Computed values

r2SCAN with half a core hole predicts that an O atom (neighbours Ga at 1.98 Å (which has 5 O), In at 2.08 Å (4 O), In at 2.16 Å (6 O), In at 2.32 Å (7 O); 4.0 Å from the defect) at an O vacancy (charge +2; the missing O was bonded to 1 In, 2 Ga and 1 Zn; nearest metals Ga at 2.2 Å, Ga at 2.2 Å, In at 2.3 Å, Zn at 2.7 Å and In at 3.3 Å) in a-InGaZnO4 (1 eV broadening, energy scale calibrated to ZnO's measured peak) (remark: such values missed their lab check; a learned potential made the glass) has an E_onset (O K-edge, σ = 0.25 Mb) of 531.53 eV, a center of gravity of the O K-edge absorption from 528 to 548 eV of 538.99 eV, a 1st peak energy in O K-XANES (of 3 peaks) of 534.0 eV, a photon energy of O K-edge absorption peak 2 of 3 of 540.0 eV and an O K-edge photoabsorption peak location (no. 3 of 3) of 542.9 eV.